With DFT-PBEsol, we obtain for a (001) film of MoCoNi2 (about 8 Å thick ({0001} on the underlying hexagonal axes), with Ag for the outermost Co) a calculated energy band gap of 0.0 eV.
Calculations on Ca4Sn2N (I41/amd) with PET-OMAD-S (machine-learned potential) yield a lowest zone-centre optic mode frequency (negative when imaginary) of 25.09 cm^-1.
With DFT (LDA), we obtain for a neutral cadmium vacancy (V_Cd) (site 4 of 5) in Cd5ZnS6 (Pm, monoclinic) (24-atom host supercell) (remark: doubtful: the moment doesn't fit the electron count, so bands are partly filled on this k-mesh) a net spin magnetisation per cell of 0.559 μ_B and a largest local spin magnetic moment μ_spin of 0.089 μ_B.
Calculations on a (100) slab of Ag5Sn (Cmmm, orthorhombic) (d_slab = 6.3 Å) with DFT (r2SCAN) yield a mean NN distance of 2.871 Å, a geometric slab thickness excluding atomic radii of 4.459 Å and a closest atom–atom distance of 2.820 Å.
Calculations on LuPd2Au2 (C2/m, monoclinic) with PET-OMat-S (machine-learned potential) yield a formation energy per atom of -0.7 eV/atom.
Calculations on Hf2ZrTi3N6 (Cm, monoclinic) with PET-MAD-S 1.6 (machine-learned potential) yield a VRH shear modulus G of 138.7 GPa, an isotropic Young's modulus in the Voigt–Reuss–Hill (VRH) scheme of 345.8 GPa and a Voigt-Reuss-Hill Poisson ratio ν_VRH of 0.247.
Calculations on TiTaNi2Si4 (Pmm2) with optB86b-vdW yield an average volume per atom of 13 A^3/atom.
With AM05, we obtain for NbVAu10 (C2/m, monoclinic) (remark: not the ground state) a calculated energy band gap of 0.0 eV.
Calculations on a (100) slab of Pt2Ag5 (roughly 9 Å in thickness, corresponding to a {310} face of the cubic parent) with v2-sregTM yield a vacuum work function of 5.0 eV.
With hybrid DFT (HSE06), we obtain for a (001) slab of LaIr4B4 (P4_2/n, tetragonal) (d_slab = 4.0 Å) a calculated energy band gap of 0.0 eV.
Calculations on NbPt (P4/mmm) with DFT-PBEsol yield an electronic density of states near the Fermi level (within about 0.4 eV) of 0.615 states/eV per atom.
With SG4, we obtain for a (010) slab of Sc6SeS5 (C2/m, monoclinic) (d_slab = 5.5 Å) a calculated energy band gap of 0.0 eV.
Calculations on TaNb2VC2 (P3m1, trigonal) with DFT (r2SCAN) yield an average volume per atom of 13 A^3/atom.
Calculations on Zn2Ta3NbN8 (R-3m) with DFT-PBEsol yield a θD^el of 533.8 K.
With DFT (r2SCAN), we obtain for a (001) slab of Mg3Zr4 (I4/mmm, tetragonal) (d_slab = 16.9 Å) a calculated energy band gap of 0.0 eV.
With DFT-PBEsol, we obtain for a (100) slab of Cs3TaO4 (I-42m, tetragonal) (d_slab = 12.2 Å) a CBM depth below vacuum of 1.5 eV.
With rev-vdW-DF2, we obtain for a (110) slab of YPd2Sn (roughly 7 Å in thickness, outermost Pd sites occupied by Rh) an electronic density of states near the Fermi level (within about 0.2 eV) of 0.719 states/eV per atom.
With DFT-PBEsol, we obtain for PtSeTe (C2/m) an electronic density of states near the Fermi level (within about 0.2 eV) of 0.389 states/eV per atom.
Calculations on Ga2Se2Te (I4_1md, tetragonal) with hybrid DFT (HSE06) yield a calculated largest energy gap near the Fermi level of 2.638 eV and a calculated energy of the lowest unoccupied state relative to the highest occupied state of 2.638 eV.
With PBEsol+DMFT, we obtain for Co substituting for Mn (site 1 of 2) in Mn4CrSe8 (R-3m) (1 in 8) a long-time d-shell moment in the paramagnet (maximum over sites) of 4.293 μ_B and a maximum instantaneous local moment of a d shell of 4.360 μ_B.
Calculations on a (110) slab of TiNbMoZn (P4mm, tetragonal) (d_slab = 6.9 Å) with DFT (r2SCAN) yield a vacuum work function of 4.6 eV.
With EAM (force field), we obtain for a (001) slab of TiTaMo2 (Cmcm, orthorhombic) (d_slab = 6.7 Å) a γ_surf of 1.9 J/m2.
With hybrid DFT (HSE06), we obtain for GaAsS3Se (P1, triclinic) a calculated largest energy gap near the Fermi level of 2.489 eV and a calculated energy of the lowest unoccupied state relative to the highest occupied state of 2.489 eV.
With hybrid DFT (HSE06), we obtain for neutral interstitial zirconium (Zr_i) in Zr4As3 (I-43d, cubic) (28-atom host supercell) an electronic density of states near the Fermi level (within about 0.4 eV) of 0.426 states/eV per atom.
With DFT (r2SCAN), we obtain for a (111) slab of potassium hexachlorotechnetate (roughly 11 Å in thickness, outermost K sites occupied by Ag) an electronic density of states near the Fermi level (within about 0.2 eV) of 1.257 states/eV per atom.
With PET-OMat-S (machine-learned potential), we obtain for Ti substituting for Sn in Pd6SnTe2 (Cm) (1 in 4) an energy of substitution of -0.4 eV.
Calculations on a neutral aluminum vacancy (V_Al) (site 1 of 2) in Al4ZrTiO10 (Amm2, orthorhombic) (48 atoms per supercell, pure elements as reference) with DFT (LDA) (remark: doubtful: it includes the strain energy of another functional's geometry) yield an E_f of 13.4 eV.
Calculations on aluminum on the cobalt site (Al_Co) in Ir2CoPt (P4mm, tetragonal) (substituted fraction x = 1/8) with DFT (r2SCAN) yield an electronic density of states near the Fermi level (within about 0.4 eV) of 0.947 states/eV per atom, a degree of spin polarisation around EF of -11.17 %, a net spin magnetisation per cell of 12.31 μ_B and a largest local spin magnetic moment μ_spin of 2.018 μ_B.
Calculations on a neutral Al vacancy (next to 4 P) in Al4P3As (Pmm2) (32-atom cell, from the pure elements) with hybrid DFT (HSE06) yield an E_f of 5.7 eV.
Calculations on Pt3CuAl2 (P4/mmm, tetragonal) with hybrid DFT (HSE06) yield an electronic density of states near the Fermi level (within about 0.2 eV) of 0.230 states/eV per atom.
With rVV10, we obtain for neutral chlorine on the bromine site (Cl_Br) (site 1 of 2) in ReCl2Br2 (Immm, orthorhombic) (30-atom host supercell) a net spin magnetisation per cell of 0.000 μ_B and a largest local spin magnetic moment μ_spin of 0.858 μ_B.
Calculations on Cs4Cu3NiAs4 (P1, triclinic) with PET-OMat-S (machine-learned potential) yield a polycrystalline shear wave velocity of 1.532 km/s and a θD^el of 160.4 K.